Calculated properties

DFT (LDA) gives a neutral Bi-on-Sb antisite (site 2 of 3) in BiSb3Se2Te4 in P1 (30-atom cell) (remark: doubtful: the k-points may have missed a band edge, or a crossing of bands) a theoretical E_gap (HOMO-LUMO) of 0.186 eV.

DFT (PBE) gives neutral N_P in trigonal Al₂NP in #156 (calculated in a cell of 36 atoms) a theoretical E_gap (HOMO-LUMO) of 0.000 eV.

HSE06@PBE predicts that cubic K₂NbBiO₆ in #225 has a theoretical E_gap (HOMO-LUMO) of 1.779 eV.

DFT (r2SCAN) gives neutral Va_Si (site 2 of 5) in trigonal Sn₃Ge₄Si₅ in #156 (calculated in a cell of 36 atoms) a theoretical E_gap (HOMO-LUMO) of 0.000 eV.

r2SCAN+rVV10 gives Te_As (site 4 of 4) in monoclinic ordered In₀.₄Al₀.₆As₀.₈Sb₀.₂ in #8 (on 1 of 12 sublattice sites) a theoretical E_gap (HOMO-LUMO) of 0.000 eV.

DFT (PBEsol) gives As_Si (site 5 of 5) in rhombohedral ordered Sn₀.₂₅Ge₀.₁₂₅Si₀.₆₂₅ in #160 (on 1 of 20 sublattice sites) a theoretical E_gap (HOMO-LUMO) of 0.000 eV.

DFT (r2SCAN) predicts that a neutral Sn interstitial in SnPtS3Se in Ima2 (24-atom cell) has a theoretical E_gap (HOMO-LUMO) of 0.000 eV.

DFT (LDA) predicts that neutral As_Bi in rhombohedral InGaAsBi in #160 (calculated in a cell of 28 atoms) has a theoretical E_gap (HOMO-LUMO) of 0.000 eV.

WC predicts that Cd substituting for In in In2GaAsSb2 in Imm2 (25% Cd) has a theoretical E_gap (HOMO-LUMO) of 0.000 eV.

DFT (PBE) predicts that Te substituting for I (4-fold site) in CsI3 in Pnma (4.17% Te) has a theoretical E_gap (HOMO-LUMO) of 0.246 eV.

DFT (PBEsol) gives tetragonal ordered Sn₀.₁Si₀.₄Ge₀.₅ in #119 a theoretical E_gap (HOMO-LUMO) of 0.143 eV.

DFT (PBE) gives Pb_Al in rhombohedral scandium aluminate (ScAlO₃) in #161 (12.5% Pb doping) a theoretical E_gap (HOMO-LUMO) of 0.204 eV.

vdW-DF gives a neutral Sb interstitial in GeSb2S2Te2 in R3m (28-atom cell) a theoretical E_gap (HOMO-LUMO) of 0.000 eV.

DFT (PBE) gives K_Sr in rhombohedral Sr₂LaFeO₆ in #148 (on 1 of 6 sublattice sites) (remark: doubtful) a theoretical E_gap (HOMO-LUMO) of 0.000 eV.

hybrid DFT (HSE06) predicts that neutral Va_H in hexagonal HCdOCl in #186 (calculated in a cell of 32 atoms) has a theoretical E_gap (HOMO-LUMO) of 2.464 eV, a total spin magnetic moment of the cell of 1 Bohr magnetons and a maximum site-projected spin moment of 0.847 Bohr magnetons.

hybrid DFT (HSE06) predicts that trigonal Si₃CGe₂ in #156 (remark: doubtful: the step to a band edge, which was taken from another method's bands, may not hold here) has a theoretical E_gap (HOMO-LUMO) of 0.000 eV.